Relaxed structures from a DFT study of interstitial Li at the As core of the 90° Shockley partial in GaAs (F-43m)

They can include metastable forms and reference structures, such as a clean host or a free molecule. Learned potentials proposed many of the starting structures, and made any amorphous part.

The defect in the dipole's cell (As288Ga288Li, charge -2, net moment 1 μB), relaxed in r2SCAN:
577
Lattice="19.6274 -19.6999 0.0151 21.968 19.6999 -0.0305 0 0 16.0337" pbc="T T T"
As 20.426 -16.83 0.017
Ga 22.715 -15.996 0.017
As 15.653 -13.561 0.014
As 22.614 -13.54 0.013
Ga 17.978 -12.728 0.015
Ga 24.895 -12.677 0.005
As 10.967 -10.276 0.021
As 17.953 -10.265 0.013
As 24.865 -10.236 0.004
Ga 20.274 -9.442 0.01
As 20.31 -6.984 0.011
As 27.177 -6.998 0
Ga 22.627 -6.154 0.007
Ga 29.478 -6.217 0.011
Ga 8.595 -6.118 0.02
Ga 15.693 -6.149 0.004
As 29.521 -3.786 0.015
As 36.234 -3.776 0.033
As 8.506 -3.66 0.022
As 15.821 -3.691 0
As 22.739 -3.698 0.009
Ga 3.819 -2.865 0.018
Ga 18.18 -2.874 0.006
Ga 25.055 -2.863 0.003
As 38.272 -0.459 -0.015
As 18.514 -0.429 0.005
As 25.313 -0.41 0.006
Ga 1.134 0.414 0.028
Ga 20.833 0.419 -0.007
As 35.423 2.782 0.002
As 21.124 2.868 0.002
As 28.085 2.856 0.01
As 14.35 3.006 -0.005
Ga 23.455 3.703 0.005
Ga 16.633 3.753 0.003
As 30.56 6.103 0.026
As 16.704 6.187 0.004
As 23.572 6.161 0.002
Ga 32.906 6.924 0.008
Ga 18.998 6.994 -0.001
Ga 25.901 6.98 0.008
As 19.021 9.439 -0.001
As 25.94 9.441 0
Ga 14.428 10.222 0.018
Ga 21.318 10.264 -0.006
Ga 28.267 10.261 0.009
As 14.404 12.654 0.047
As 21.285 12.716 -0.01
As 28.246 12.726 -0.005
Ga 16.683 13.49 0.006
Ga 23.585 13.543 -0.011
As 23.487 15.996 -0.018
Ga 18.862 16.781 -0.01
Ga 31.813 -3.026 0.083
As 3.472 -0.413 0.085
Ga 35.94 0.243 0.051
Ga 7.914 0.403 0.061
Ga 30.495 3.616 0.052
As 32.05 -0.64 0.211
Ga 13.879 0.623 0.276
Ga 11.637 0.617 1.31
Ga 12.174 -6.057 1.946
As 12.237 -3.572 1.857
As 10.961 2.939 1.9
Ga 8.7 7.028 1.948
As 16.969 -16.835 2.02
Ga 19.27 -15.994 2.02
As 19.159 -13.539 2.017
As 26.042 -13.497 1.993
Ga 14.452 -12.765 2.024
Ga 21.464 -12.717 2.014
As 14.455 -10.277 2.012
As 21.429 -10.262 2.012
As 28.306 -10.241 1.989
Ga 30.618 -9.48 1.999
Ga 9.809 -9.4 2.03
Ga 16.788 -9.443 2.02
Ga 23.731 -9.43 2.012
As 30.613 -7.056 2
As 16.829 -6.973 2.024
As 23.757 -6.98 2.011
As 9.826 -6.904 2.018
Ga 19.166 -6.158 2.019
Ga 26.062 -6.168 2.004
As 5.033 -3.667 2.031
As 19.289 -3.698 2.027
As 26.146 -3.717 2.004
Ga 21.625 -2.862 2.017
Ga 28.449 -2.915 2.005
Ga 35.127 -2.858 2.024
Ga 14.678 -2.812 1.985
As 28.673 -0.46 1.973
As 34.665 -0.474 1.981
As 21.894 -0.41 2.027
Ga 17.487 0.408 2.039
Ga 24.223 0.435 2.01
Ga 39.33 0.413 1.998
As 4.236 2.876 2.006
As 17.704 2.865 2.008
As 24.593 2.878 2.016
Ga 34.149 3.535 2.022
Ga 20.007 3.697 2.011
Ga 26.964 3.688 2.028
Ga 6.488 3.762 1.966
Ga 13.203 3.829 1.972
As 34.085 6.048 2
As 13.262 6.248 2.001
As 20.12 6.152 2.004
As 27.063 6.154 2.017
Ga 29.417 6.944 2.04
Ga 15.568 6.991 2.008
Ga 22.428 6.986 2.007
As 15.579 9.424 2.015
As 22.469 9.444 2.002
As 29.452 9.433 2.014
Ga 17.87 10.244 2.006
Ga 24.782 10.275 2.004
As 17.84 12.685 2.005
As 24.763 12.735 1.998
Ga 20.123 13.522 1.998
Ga 27.08 13.572 2.002
As 20.029 15.969 1.992
Ga 22.302 16.811 1.987
As 22.012 19.27 1.994
Ga 32.892 -6.221 2.072
As 32.878 -3.79 2.129
Ga 7.351 -2.789 2.068
As 15.198 -0.4 2.066
Ga 4.664 0.428 2.073
As 31.684 2.72 2.057
As 7.046 -0.333 2.209
Ga 31.013 0.292 2.203
As 11.747 -0.36 3.637
Ga 11.188 -2.75 3.917
Ga 35.919 0.377 3.854
Ga 9.851 3.814 3.93
As 9.841 6.246 3.945
As 20.434 -16.825 4.027
Ga 22.724 -15.993 4.027
As 15.678 -13.543 4.021
As 22.613 -13.541 4.02
Ga 17.994 -12.718 4.021
Ga 24.903 -12.714 4.012
As 10.973 -10.272 4.027
As 17.967 -10.259 4.019
As 24.862 -10.268 4.012
Ga 27.158 -9.463 3.999
Ga 13.296 -9.398 4.008
Ga 20.284 -9.439 4.018
As 20.321 -6.982 4.018
As 27.157 -7.032 4.006
As 13.317 -6.906 3.987
Ga 29.468 -6.309 4.001
Ga 22.634 -6.15 4.015
Ga 15.672 -6.114 4.027
Ga 8.673 -6.004 4.029
As 29.465 -3.899 3.987
As 36.254 -3.754 4.005
As 22.75 -3.697 4.016
As 15.767 -3.647 4.038
As 8.702 -3.495 4.035
Ga 3.797 -2.874 4.025
Ga 18.149 -2.853 4.03
Ga 25.067 -2.871 4.01
As 3.469 -0.418 4.027
As 25.315 -0.418 4.013
As 38.252 -0.431 3.996
Ga 1.154 0.422 4.013
Ga 27.627 0.39 3.963
As 28.132 2.822 4.027
As 35.442 2.823 4.006
As 14.272 2.874 3.961
As 21.129 2.872 4.019
As 7.568 3.006 3.997
Ga 16.569 3.683 4.004
Ga 23.46 3.71 4.018
Ga 37.744 3.698 3.99
As 16.674 6.136 4.007
As 30.589 6.069 4.049
As 23.58 6.171 4.011
Ga 32.929 6.929 4.007
Ga 12.132 7.034 4.003
Ga 18.974 6.961 4.007
Ga 25.911 7 4.013
As 19.01 9.411 4.004
As 12.127 9.46 4.007
As 25.962 9.468 4.007
Ga 14.436 10.223 4.017
Ga 21.307 10.25 4.005
Ga 28.295 10.306 4.008
As 14.422 12.652 4.032
As 21.28 12.703 4.001
As 28.305 12.79 4.001
Ga 16.695 13.505 4.006
Ga 23.577 13.534 4
As 23.473 15.987 3.995
Ga 18.879 16.811 3.994
Ga 31.693 -3.028 4.144
As 18.485 -0.408 4.096
Ga 14.043 0.399 4.052
Ga 20.823 0.422 4.06
Ga 30.577 3.562 4.08
Ga 8.076 0.619 4.295
As 31.195 -0.626 4.606
Ga 10.311 0.609 5.334
As 28.92 -0.598 5.782
As 34.894 -0.46 5.879
As 10.934 2.935 5.911
As 16.967 -16.826 6.031
Ga 19.27 -15.994 6.034
As 19.16 -13.537 6.03
As 26.039 -13.494 6.031
Ga 14.5 -12.71 6.023
Ga 21.466 -12.717 6.028
As 21.43 -10.261 6.024
As 14.479 -10.239 6.011
As 28.307 -10.244 6.004
Ga 30.61 -9.459 6.028
Ga 9.812 -9.399 6.029
Ga 16.809 -9.426 6.022
Ga 23.732 -9.431 6.015
As 16.849 -6.966 6.017
As 23.759 -6.982 6.019
As 30.608 -7.031 6.03
As 9.825 -6.905 6.031
Ga 19.183 -6.152 6.022
Ga 26.068 -6.181 6.014
Ga 12.17 -6.057 6.011
As 5.008 -3.695 6.021
As 19.311 -3.697 6.02
As 26.146 -3.736 6.016
As 12.223 -3.568 6.01
Ga 28.455 -2.995 5.981
Ga 21.648 -2.862 6.025
Ga 35.108 -2.924 5.991
Ga 7.312 -2.809 6.02
As 21.968 -0.415 6.04
Ga 24.293 0.436 6.035
Ga 39.35 0.425 5.99
As 4.228 2.882 6.023
As 17.677 2.864 6.018
As 24.608 2.884 6.018
Ga 13.223 3.726 5.974
Ga 19.992 3.69 6.015
Ga 26.973 3.695 6.004
Ga 34.247 3.671 6.02
Ga 6.492 3.765 6.026
As 20.11 6.148 6.013
As 34.149 6.141 6.009
As 13.248 6.176 5.994
As 27.068 6.161 6.014
Ga 8.704 7.018 5.967
Ga 15.549 6.966 6.008
Ga 22.421 6.981 6.011
Ga 29.418 6.962 6.024
As 15.573 9.404 6.014
As 22.464 9.438 6.009
As 29.452 9.445 6.012
Ga 17.868 10.227 6.005
Ga 24.777 10.265 6.008
As 17.847 12.67 5.996
As 24.754 12.722 6.003
Ga 20.126 13.525 6.004
Ga 27.068 13.553 5.998
As 20.035 15.977 5.997
Ga 22.311 16.823 6.003
As 22.053 19.287 6.008
Ga 32.912 -6.269 6.053
As 32.886 -3.843 6.088
Ga 14.631 -2.782 6.065
As 6.762 -0.397 6.101
Ga 4.484 0.42 6.067
Ga 17.297 0.42 6.088
As 31.917 2.799 6.094
As 14.908 -0.33 6.208
Ga 32.628 0.405 6.292
As 10.202 -0.384 7.64
Ga 10.814 -2.774 7.918
Ga 27.934 0.414 7.946
Ga 35.948 0.364 7.894
Ga 9.865 3.784 7.932
As 20.431 -16.823 8.044
Ga 22.719 -15.99 8.04
As 15.673 -13.539 8.033
As 22.62 -13.532 8.033
Ga 17.992 -12.713 8.035
Ga 24.901 -12.667 8.023
As 10.976 -10.257 8.038
As 17.965 -10.251 8.031
As 24.877 -10.224 8.022
Ga 13.308 -9.421 8.019
Ga 20.286 -9.431 8.03
Ga 27.182 -9.417 8.009
As 20.325 -6.972 8.03
As 27.208 -6.971 8.02
As 13.35 -6.946 7.995
Ga 29.516 -6.176 8.034
Ga 8.595 -6.116 8.037
Ga 15.698 -6.141 8.024
Ga 22.645 -6.144 8.027
As 36.252 -3.796 7.98
As 8.506 -3.658 8.04
As 15.825 -3.685 8.019
As 22.774 -3.685 8.028
As 29.577 -3.723 8.027
Ga 3.823 -2.863 8.042
Ga 18.184 -2.868 8.027
Ga 25.102 -2.852 8.022
As 18.517 -0.423 8.027
As 25.516 -0.412 7.967
As 38.26 -0.439 7.985
Ga 20.839 0.422 8.019
As 35.44 2.81 8.019
As 7.624 2.886 8.006
As 21.125 2.872 8.019
As 28.183 2.862 7.982
As 14.347 3.006 8.012
Ga 30.596 3.615 8.048
Ga 23.457 3.709 8.014
Ga 37.746 3.697 8.013
Ga 16.628 3.757 8.02
As 30.595 6.106 8.02
As 9.834 6.218 7.967
As 16.701 6.191 8.018
As 23.571 6.165 8.016
Ga 32.935 6.949 8.011
Ga 12.13 7.001 7.996
Ga 18.994 6.996 8.016
Ga 25.901 6.982 8.014
As 12.126 9.432 8.008
As 19.02 9.439 8.015
As 25.941 9.443 8.013
Ga 14.434 10.201 8.019
Ga 21.317 10.266 8.013
Ga 28.268 10.265 8.015
As 14.419 12.628 8.035
As 21.287 12.717 8.011
As 28.246 12.729 8.009
Ga 16.698 13.468 7.993
Ga 23.587 13.545 8.01
As 23.491 15.998 8.008
Ga 18.869 16.796 7.995
As 3.485 -0.411 8.117
Ga 1.154 0.421 8.073
Ga 7.914 0.404 8.082
Ga 31.906 -3.017 8.153
Ga 13.873 0.624 8.295
As 32.475 -0.626 8.554
Ga 11.634 0.617 9.329
As 34.735 -0.627 9.756
As 12.237 -3.57 9.875
As 10.959 2.938 9.918
As 16.968 -16.83 10.043
Ga 19.271 -15.991 10.047
As 19.16 -13.536 10.039
As 26.042 -13.493 10.012
Ga 14.456 -12.756 10.036
Ga 21.467 -12.711 10.035
As 14.459 -10.27 10.03
As 21.437 -10.255 10.031
As 28.302 -10.238 10.011
Ga 30.607 -9.473 10.025
Ga 9.812 -9.394 10.044
Ga 16.792 -9.438 10.037
Ga 23.741 -9.418 10.03
As 16.836 -6.968 10.042
As 23.778 -6.966 10.03
As 30.602 -7.045 10.036
As 9.827 -6.9 10.036
Ga 19.173 -6.152 10.035
Ga 12.175 -6.054 9.965
Ga 26.088 -6.146 10.025
As 19.304 -3.692 10.041
As 26.198 -3.692 10.027
Ga 35.123 -3.044 9.994
Ga 21.645 -2.855 10.027
Ga 28.515 -2.89 10.044
Ga 14.677 -2.81 10.002
As 21.964 -0.407 10.015
As 28.859 -0.443 10.027
Ga 24.328 0.426 9.974
Ga 39.286 0.414 10.014
As 4.239 2.877 10.027
As 17.702 2.871 10.023
As 24.618 2.877 10.005
Ga 34.128 3.547 10.014
Ga 20.005 3.703 10.025
Ga 26.988 3.679 10.002
Ga 6.489 3.765 9.986
Ga 13.201 3.828 9.989
As 27.073 6.149 10.008
As 34.093 6.059 10.009
As 13.262 6.246 10.018
As 20.117 6.158 10.022
Ga 8.698 7.03 9.968
Ga 15.569 6.989 10.024
Ga 22.427 6.988 10.021
Ga 29.421 6.957 10.024
As 15.579 9.419 10.028
As 22.468 9.445 10.019
As 29.453 9.442 10.017
Ga 17.868 10.243 10.02
Ga 24.783 10.273 10.018
As 17.835 12.685 10.015
As 24.763 12.733 10.017
Ga 20.118 13.523 10.013
Ga 27.081 13.57 10.02
As 20.017 15.973 10.004
Ga 22.293 16.815 10.006
As 21.98 19.273 10.016
Ga 32.912 -6.329 10.077
As 32.894 -3.928 10.149
As 5.035 -3.669 10.052
Ga 7.352 -2.79 10.088
As 15.196 -0.399 10.081
Ga 4.671 0.429 10.101
Ga 17.483 0.413 10.053
As 31.687 2.785 10.095
As 7.051 -0.334 10.231
Ga 31.176 0.36 10.346
As 11.747 -0.36 11.655
Ga 11.189 -2.75 11.935
Ga 9.851 3.813 11.947
As 20.439 -16.825 12.045
Ga 22.728 -15.988 12.047
As 15.651 -13.573 12.037
As 22.618 -13.534 12.038
Ga 17.975 -12.735 12.04
Ga 24.909 -12.7 12.031
As 10.972 -10.273 12.044
As 17.958 -10.272 12.036
As 24.875 -10.249 12.031
Ga 13.293 -9.401 12.026
Ga 20.279 -9.444 12.035
Ga 27.172 -9.429 12.021
As 20.323 -6.985 12.033
As 27.191 -6.987 12.031
As 13.317 -6.908 12.005
Ga 29.497 -6.204 12.042
Ga 15.672 -6.116 12.043
Ga 22.639 -6.146 12.03
Ga 8.673 -6.005 12.047
As 36.24 -3.776 12.038
As 22.766 -3.691 12.027
Ga 3.791 -2.876 12.042
Ga 18.151 -2.852 12.039
Ga 25.088 -2.859 12.026
As 3.456 -0.42 12.044
As 25.367 -0.407 12.008
As 38.101 -0.445 11.953
Ga 35.676 0.313 11.982
Ga 1.136 0.417 12.029
Ga 20.845 0.42 12.042
Ga 27.692 0.429 11.988
As 35.372 2.782 12.005
As 14.274 2.874 11.977
As 21.138 2.871 12.023
As 28.107 2.866 12.033
As 7.57 3.004 12.014
Ga 16.57 3.687 12.021
Ga 23.471 3.703 12.016
Ga 37.705 3.661 12.004
As 16.673 6.141 12.028
As 9.841 6.243 11.962
As 23.585 6.165 12.018
Ga 32.918 6.929 12.013
Ga 12.131 7.03 12.02
Ga 18.973 6.967 12.026
Ga 25.917 6.989 12.016
As 19.005 9.419 12.025
As 12.126 9.454 12.023
As 25.964 9.459 12.017
Ga 14.44 10.198 12.042
Ga 21.304 10.251 12.022
Ga 28.295 10.301 12.021
As 21.272 12.704 12.018
As 28.306 12.785 12.017
Ga 16.689 13.486 12.024
Ga 23.572 13.533 12.017
As 23.465 15.986 12.011
Ga 18.855 16.808 12.001
As 29.553 -3.767 12.052
As 15.77 -3.647 12.052
As 8.703 -3.497 12.054
Ga 31.833 -2.947 12.132
As 18.5 -0.407 12.096
Ga 14.044 0.399 12.069
Ga 30.509 3.653 12.07
As 30.565 6.127 12.052
As 14.425 12.615 12.065
As 32.276 -0.573 12.283
Ga 8.08 0.618 12.315
Ga 10.313 0.61 13.353
As 10.937 2.935 13.928
As 16.951 -16.847 14.03
Ga 19.261 -16.005 14.044
As 19.15 -13.548 14.045
As 26.039 -13.495 14.047
Ga 14.455 -12.765 14.038
Ga 21.459 -12.721 14.043
As 14.455 -10.279 14.027
As 21.427 -10.263 14.04
As 28.304 -10.247 14.02
Ga 16.79 -9.451 14.037
Ga 30.604 -9.461 14.038
Ga 9.81 -9.404 14.048
Ga 23.731 -9.427 14.031
As 16.838 -6.984 14.031
As 23.76 -6.975 14.035
As 30.602 -7.037 14.047
As 9.825 -6.909 14.049
Ga 19.173 -6.163 14.034
Ga 26.067 -6.157 14.032
Ga 12.17 -6.059 14.028
As 5.007 -3.699 14.036
As 19.302 -3.706 14.029
As 26.159 -3.707 14.038
As 12.225 -3.57 14.026
Ga 21.639 -2.869 14.029
Ga 28.468 -2.905 14.044
Ga 7.311 -2.811 14.036
As 34.766 -0.554 14.041
As 28.683 -0.456 14.02
As 21.951 -0.42 14.034
Ga 24.267 0.436 14.016
Ga 39.256 0.394 13.965
As 4.232 2.88 14.038
As 17.682 2.864 14.031
As 24.593 2.882 14.03
Ga 34.129 3.582 14.012
Ga 13.226 3.725 13.991
Ga 20.001 3.686 14.025
Ga 26.948 3.704 14.035
Ga 6.493 3.764 14.042
As 20.115 6.146 14.027
As 34.082 6.072 14.026
As 13.251 6.174 14.009
As 27.058 6.166 14.032
Ga 8.702 7.016 13.982
Ga 15.55 6.968 14.033
Ga 22.428 6.975 14.024
As 15.571 9.406 14.049
As 22.465 9.433 14.023
As 29.446 9.452 14.034
Ga 17.863 10.237 14.03
Ga 24.78 10.257 14.022
As 17.831 12.682 14.032
As 24.753 12.716 14.017
Ga 20.114 13.527 14.02
Ga 27.067 13.546 14.015
As 20.016 15.979 14.01
Ga 22.293 16.822 14.014
As 21.993 19.282 14.001
Ga 32.905 -6.284 14.078
As 32.891 -3.879 14.11
Ga 35.121 -2.956 14.058
Ga 14.633 -2.783 14.079
As 6.761 -0.399 14.115
Ga 4.483 0.417 14.077
Ga 17.308 0.419 14.094
As 31.642 2.729 14.087
Ga 29.404 6.974 14.053
As 14.915 -0.331 14.22
Ga 31.024 0.202 14.177
Li 33.439 1.212 15.45
As 10.203 -0.385 15.657
Ga 10.815 -2.774 15.934
Ga 9.867 3.783 15.947
Ga 13.299 -9.435 16.034
Ga 27.167 -9.435 16.024
As 13.346 -6.957 16.01
Ga 27.632 0.424 16.011
As 7.626 2.886 16.021
Ga 37.752 3.677 16.013
As 9.835 6.218 15.981
Ga 12.133 6.999 16.009
As 12.129 9.429 16.015
